Simulation summary

| Formula | Space group | Case | Theory | Remark | Result |
|---|---|---|---|---|---|
| AgMg₂InS₄ | #121 | Zn substituting for In, at the defect's most favorable μ limit | r2SCAN with HSE06 band edges | further charges may be stable | formation energy E_f of the defect with charge +1 for a Fermi level at the top of the valence band 0.79 eV; formation energy E_f of the defect with charge -1 for a Fermi level at the top of the valence band 1.95 eV |
| Co₂MnGe₀.₂₅Ga₀.₇₅ | #225 | random alloy | DFT-r2SCAN | - | mixing energy per atom (ΔE_mix) -5.6 meV per atom; mixing enthalpy interaction parameter -0.120 eV per shared site; total spin moment per atom 1.12 μB/atom; volumetric mass density 8.83 g/cc; deviation from Vegard's law, (V − V_Vegard)/V_Vegard -0.1 % |
| PbPaCl₆ | #12 | - | r2SCAN+rVV10 | - | monolayer electron affinity 4.25 eV; single-layer total magnetization 1 μB per formula unit; monolayer thickness excluding van der Waals radii 3.64 Å; centre-to-centre layer separation in the crystal 5.42 Å; min. interlayer contact length 3.62 Å |
| Cu₂ZnSiTeSe₃ | #8 | (11-1) face, outermost layer half a layer of Zn, subsurface Se | DFT-r2SCAN | - | surface energy averaged over both terminations 0.44 J/m²; tensile surface stress averaged over both faces and all in-plane directions -0.4 N/m |
| CsCu₂Br₃ | #63 | (110) face, outermost layer Br, subsurface Cs | r2SCAN+rVV10 | - | specific surface energy 0.2 J/m² |
| FeSnRuO₆ | #102 | (001) face, outermost layer half a layer of FeO₂, subsurface SnO₂ | DFT-r2SCAN | - | WF 6.1 eV |
| TlMnAs3S6 | P31c | (10-10) surface, ending in half a plane of S over S, As, Tl, As, S, 2 S, As, S, 2 Mn, S, As, 2 S, S, As, Tl, As, S, 2 S and S | DFT-r2SCAN | - | magnetization integrated within the sphere around each topmost Mn atom 4.33 μB |
| InAlP2 | P-4m2 | P on Al's site | r2SCAN with HSE06 band edges | - | unpaired electron number in the q = +2 state 0.00; unpaired electron number in the q = +1 state 1; unpaired electron number in the q = 0 state 0.00; unpaired electron number in the q = -1 state 1 |
| Tutton salt Tl₂Zn(SO₄)₂·6H₂O | - | (010) face, outermost layer O, subsurface H, from the bulk band edges | DFT-HSE06 | - | E_vac − E_VBM 7.4 eV |
| Cu₄Zr₇S₁₆ | #160 | Cl substituting for S, 9b site (0.17, 0.83, 0.02) | DFT-HSE06 | - | (+1/0) defect level above the top of the valence band 1.09 eV; (+1/0) defect level below the bottom of the conduction band 0.00 eV |
| BaLa2PdO5 | P4/mbm | K on Ba's site | r2SCAN with HSE06 band edges | further charges may be stable | unpaired electron number in the q = 0 state 1; unpaired electron number in the q = -1 state 0.00 |
| Hf6FeGa2 | P-62m | (10-10) surface, ending in Hf over Ga | DFT-r2SCAN | - | magnetization integrated within the sphere around each topmost Fe atom 0.88 μB |
| Cs₂PdI₂Br₄ | #139 | (100) face, outermost layer 2 Br, subsurface Cs₂PdI₂, from the bulk band edges | r2SCAN+rVV10 | - | E_vac − E_VBM 6.5 eV |
| Ca₄TiN₄ | #2 | (001) face, outermost layer Ca, subsurface CaN | DFT-r2SCAN | - | specific surface energy 1.5 J/m² |
| hexagonal boron nitride | - | C substituting for N adjacent to Al substituting for B | DFT-r2SCAN | - | binding energy (isolated defects minus complex) for (Al_B-C_N)• from Al_B× + C_N• 0.44 eV; binding energy (isolated defects minus complex) for (Al_B-C_N)× from Al_B× + C_N× -0.18 eV; binding energy (isolated defects minus complex) for (Al_B-C_N)′ from Al_B× + C_N′ -0.41 eV |
| Sr2ZrTe4 | Pbam | (010) surface, ending in Sr over Te, from the bulk band edges | r2SCAN+rVV10 | - | E_vac − E_VBM 4.7 eV |
| CrTaF₆ | #139 | (101) face, outermost layer 2 F, subsurface F, from the bulk band edges | DFT-r2SCAN | - | electron affinity 4.2 eV |
| Mg4HgS5 | R3m | Co on Mg's site, site 3a at 0 0 0, in the growth that favours it most | r2SCAN with HSE06 band edges | - | energy of defect formation with the Fermi level at the gap centre 0.31 eV |
| PaOBr | #12 | - | r2SCAN+rVV10 | - | volume per atom 22 Å3/atom |
| SmIr3B2 | P6/mmm | (10-10) surface, ending in SmIr over B | DFT-r2SCAN | - | WF 4.5 eV |
| RbLaW₂O₈ (rubidium lanthanum tungstate) | #12 | Ba substituting for Rb, at the defect's most favorable μ limit | r2SCAN with HSE06 band edges | further charges may be stable | formation energy E_f of the defect with charge +1 for a Fermi level at the top of the valence band -3.49 eV; formation energy E_f of the defect with charge 0 for a Fermi level at the top of the valence band 0.67 eV |
| half-Heusler MgNiBi | - | (110) face, outermost layer MgNiBi, subsurface MgNiBi | DFT-r2SCAN | - | displacement of surface magnesium atoms away from the middle of the slab -0.08 Å; displacement of surface bismuth atoms away from the middle of the slab 0.10 Å; displacement of surface nickel atoms away from the middle of the slab -0.17 Å |
| CuIn0.233Sc0.767O2 | R-3m | random alloy | DFT-HSE06 | - | gap from the valence-band maximum to the conduction-band edge at zone-boundary k = (0.5, 0, 0.5) 3.77 eV |
| cubic argentous oxide | - | O self-interstitial | DFT-HSE06 | - | (+1/0) defect level above the top of the valence band 0.03 eV; (+1/0) defect level below the bottom of the conduction band 1.12 eV; (0/−1) defect level above the top of the valence band 1.04 eV; (0/−1) defect level below the bottom of the conduction band 0.11 eV |
| MoSn2 | P6222 | (0001) surface, ending in half a plane of Sn over Sn | DFT-r2SCAN | - | specific surface energy 1.2 J/m² |
| rutile stannic oxide | - | F substituting for O, at the defect's most favorable μ limit | r2SCAN with HSE06 band edges | - | formation energy E_f of the defect with charge +1 for a Fermi level at the top of the valence band -2.42 eV; formation energy E_f of the defect with charge 0 for a Fermi level at the top of the valence band 0.40 eV |
| Cu₂HgSnSeS₃ | #8 | Er substituting for Hg, at the defect's most favorable μ limit | r2SCAN with HSE06 band edges | - | energy of defect formation with the Fermi level at the gap centre 0.97 eV |
| antifluorite Na2S | Fm-3m | Ca on Na's site, in the growth that favours it most | r2SCAN with HSE06 band edges | - | formation energy E_f of the defect with charge +1 for a Fermi level at the top of the valence band -2.25 eV; formation energy E_f of the defect with charge 0 for a Fermi level at the top of the valence band 1.17 eV |
| ZrGeO₄ (zirconium germanate) | #88 | Ge self-interstitial | DFT-HSE06 | further charges may be stable | (+4/+2) defect level above the top of the valence band 3.68 eV; (+4/+2) defect level below the bottom of the conduction band 2.09 eV; (+2/0) defect level above the top of the valence band 4.00 eV; (+2/0) defect level below the bottom of the conduction band 1.78 eV |
| cubic perovskite strontium metasilicate | - | Li substituting for Sr, at the defect's most favorable μ limit | r2SCAN with HSE06 band edges | further charges may be stable | energy of defect formation with the Fermi level at the gap centre 0.36 eV |
| Fe₂MnAl | #107 | dilute Co solute | DFT-r2SCAN | it replaces Fe | solution energy at the solubility limit 0.40 eV; solute relaxation volume -1.0 Å³ per solute atom; impurity magnetic moment 1.6 μB |
| Sr₂ZnN₂ | #139 | Li substituting for Sr | DFT-HSE06 | further charges may be stable | (+1/−1) defect level above the top of the valence band 0.07 eV; (+1/−1) defect level below the bottom of the conduction band 1.60 eV |